Simulation summary

Task: estimate the rev-vdW-DF2 result for the Rh(110) slab with a single Ru-for-Rh substitution at 4.0 Å depth.
Answer: height of Ru above the clean surface's top atoms -3.96 Å, displacement of Ru from the lattice site 0.01 Å, distance from Ru to the nearest Rh 2.64 Å, Bader charge of Ru 0.24 e and largest displacement of a host atom 0.02 Å

Q: What does rev-vdW-DF2 give for one ruthenium atom incorporated in delta-phase Ni<sub>2</sub>Si at the nickel lattice site 3.8 Å below the (100) surface terminated by nickel (indices refer to a cell with b < a < c)?
A: The height of Ru above the clean surface's top atoms is -3.62 Å, the displacement of Ru from the lattice site is 0.16 Å, the distance from Ru to the nearest Si is 2.33 Å, the distance from Ru to the nearest Ni is 2.64 Å, the Bader charge of Ru is -0.84 e and the largest displacement of a host atom is 0.21 Å.

Task: estimate the rev-vdW-DF2 result for Ru in place of one Si atom 3.1 Å below the Si-terminated C54-TiSi2(111) surface (axes a < b < c) (remark: the clean surface is partly reconstructed).
Answer: height of Ru above the clean surface's top atoms -3.00 Å, displacement of Ru from the lattice site 0.23 Å, distance from Ru to the nearest Si 2.52 Å, distance from Ru to the nearest Ti 2.60 Å, Bader charge of Ru -0.89 e and largest displacement of a host atom 0.25 Å

Task: estimate the rev-vdW-DF2 result for a single Ru-for-Ni substitution 4.2 Å under the mixed Al–Ni termination of NiAl(110).
Answer: height of Ru above the clean surface's top atoms -4.14 Å, displacement of Ru from the lattice site 0.01 Å, distance from Ru to the nearest Al 2.52 Å, distance from Ru to the nearest Ni 2.87 Å, Bader charge of Ru -2.70 e and largest displacement of a host atom 0.06 Å

Q: What does rev-vdW-DF2 give for the MnP-type RhSi(011) slab in which one Rh atom 0.8 Å below the Si-terminated surface is replaced by Ru (indices refer to a cell with b < a < c)?
A: The height of Ru above the clean surface's top atoms is -0.84 Å, the displacement of Ru from the lattice site is 0.07 Å, the distance from Ru to the nearest Si is 2.37 Å, the distance from Ru to the nearest Rh is 2.81 Å, the Bader charge of Ru is -0.73 e and the largest displacement of a host atom is 0.04 Å.

Q: What does rev-vdW-DF2 give for a single Ru-for-Sc substitution 0.2 Å under the mixed Al–Sc termination of Al<sub>3</sub>Sc(111)?
A: The height of Ru above the clean surface's top atoms is -0.66 Å, the displacement of Ru from the lattice site is 0.42 Å, the distance from Ru to the nearest Al is 2.53 Å, the Bader charge of Ru is -2.22 e and the largest displacement of a host atom is 0.11 Å.

Task: estimate the rev-vdW-DF2 result for Ru in place of one Si atom 4.5 Å below the Si-terminated hexagonal MoSi2(10-11) surface.
Answer: height of Ru above the clean surface's top atoms -4.53 Å, displacement of Ru from the lattice site 0.02 Å, distance from Ru to the nearest Si 2.50 Å, distance from Ru to the nearest Mo 2.64 Å, Bader charge of Ru -0.58 e and largest displacement of a host atom 0.08 Å

Q: What does rev-vdW-DF2 give for a single Ru-for-Ir substitution 0.3 Å under the mixed Al–Ir termination of IrAl(110)?
A: The height of Ru above the clean surface's top atoms is -0.23 Å, the displacement of Ru from the lattice site is 0.02 Å, the distance from Ru to the nearest Al is 2.49 Å, the distance from Ru to the nearest Ir is 2.99 Å, the Bader charge of Ru is -1.59 e and the largest displacement of a host atom is 0.03 Å.